| Compound | Theory | Remark | Energy change of the surface reaction, each species adsorbed on its own [eV] |
|---|---|---|---|
| MoOBr* → MoO* + Br* on Mo(110) | optB88-vdW//rev-vdW-DF2 | this method puts whole depositions too far uphill | 0.14 |
| CH2C(C)CH* fragmentation step giving CH2CC* + CH* on an Ru(0001) slab | optB88-vdW//rev-vdW-DF2 | not checked against measurements | -0.48 |